crystal & case & functional & PKA displacement at t = 39.47 fs [Å] & PKA displacement at t = 61.55 fs [Å] & PKA displacement at t = 90.28 fs [Å] & PKA displacement at t = 133.09 fs [Å] & PKA displacement at t = 199.65 fs [Å] & PKA displacement at t = 295.62 fs [Å] \\
\hline
WS$_2$ & primary S recoil, 2H, 3-fold W-coordinated PKA, 150 atoms, T = 0 K, r2SCAN+rVV10 lattice constants, PKA direction [-1 0.24 0.76 0.03] at 38° to a bond, impact parameter 0.9 Å on the S atom 3.0 Å ahead, one run, E$_{PKA}$ = 20.6 eV & r2SCAN molecular dynamics & 2.83 & 3.74 & 4.23 & 4.73 & 4.57 & 4.79 \\